Simulation summary

PBEsol + Landauer transport run on interstitial O at the Σ5 (210)[001] symmetric tilt grain boundary in CsCl-type NiAl, 5.45 solute atoms per nm² (remark: the same calculation in r2SCAN missed its lab check on pure metals' clean boundaries; the solute changed the boundary's structure; may not be converged) finished: ΔRA relative to the clean boundary = 0.625 fΩ m², RA = 1.41 fΩ m², mean reflection coefficient for electrons = 59.0 %, conductance per area from the Landauer formula = 0.4190 ×10¹⁵ S/m²
r2SCAN + Landauer transport run on H at the Σ13 (431)[-111] symmetric tilt grain boundary in bcc Mo, interstitial, 0.99 solute atoms per nm² (remark: this method missed its lab check on pure metals' clean boundaries; may not be converged) finished: ΔRA relative to the clean boundary = -0.017 fΩ m², RA = 0.793 fΩ m², mean reflection coefficient for electrons = 48.5 %, conductance per area from the Landauer formula = 0.6109 ×10¹⁵ S/m²
LAK + Landauer transport run on Cl at the Σ11 (113)[1-10] symmetric tilt grain boundary in fcc Ir, substituting for Ir, 2.72 solute atoms per nm² (remark: the same calculation in r2SCAN missed its lab check on pure metals' clean boundaries; may not be converged) finished: ΔRA relative to the clean boundary = 0.169 fΩ m², RA = 0.467 fΩ m², mean reflection coefficient for electrons = 48.4 %, conductance per area from the Landauer formula = 1.036 ×10¹⁵ S/m²
LAK + Landauer transport run on Al at the Σ7 (111) twist grain boundary in fcc Cu, substituting for Cu, 2.58 solute atoms per nm² (remark: the same calculation in r2SCAN missed its lab check on pure metals' clean boundaries; the solute changed the boundary's structure; may not be converged) finished: ΔRA relative to the clean boundary = 0.033 fΩ m², RA = 0.138 fΩ m², mean reflection coefficient for electrons = 13.3 %, conductance per area from the Landauer formula = 0.9672 ×10¹⁵ S/m²
LAK + Landauer transport run on interstitial B at the Σ5 (210)[001] symmetric tilt grain boundary in L12 Al3Sc, 0.89 solute atoms per nm² (remark: the same calculation in r2SCAN missed its lab check on pure metals' clean boundaries; may not be converged) finished: ΔRA relative to the clean boundary = 0.22 fΩ m², RA = 1.78 fΩ m², mean reflection coefficient for electrons = 50.5 %, conductance per area from the Landauer formula = 0.2841 ×10¹⁵ S/m²
r2SCAN + Landauer transport run on fcc Rh asymmetric Σ75 grain boundary (3 -4 0)/(2 -11 10) (52.2°) with interstitial C, site ranked 100 of 141 from the most stable by a learned potential, 0.92 solute atoms per nm² (remark: this method missed its lab check on pure metals' clean boundaries; it moved off that site as it relaxed) finished: ΔRA relative to the clean boundary = 0.011 fΩ m², RA = 0.425 fΩ m², mean reflection coefficient for electrons arriving from the (3 -4 0) grain = 50.0 %, mean reflection coefficient for electrons arriving from the (2 -11 10) grain = 49.5 %, conductance per area from the Landauer formula = 1.171 ×10¹⁵ S/m²
PBEsol + Landauer transport run on interstitial C solute at the symmetric Σ5 (310) grain boundary with tilt axis [001] in CsCl-structure RuAl, 1.18 solute atoms per nm² (remark: the same calculation in r2SCAN missed its lab check on pure metals' clean boundaries; may not be converged) finished: ΔRA relative to the clean boundary = -0.3 fΩ m², RA = 1.95 fΩ m², mean reflection coefficient for electrons = 71.9 %, conductance per area from the Landauer formula = 0.3689 ×10¹⁵ S/m²
r2SCAN + Landauer transport run on O at the Σ3 (111)[1-10] symmetric tilt grain boundary (coherent twin) in fcc Al, interstitial, 2.89 solute atoms per nm² (remark: this method missed its lab check on pure metals' clean boundaries; the solute hardly binds there; the solute's site lies off the boundary plane; may not be converged) finished: ΔRA relative to the clean boundary = 0.147 fΩ m², RA = 0.282 fΩ m², mean reflection coefficient for electrons = 28.3 %, conductance per area from the Landauer formula = 1.002 ×10¹⁵ S/m²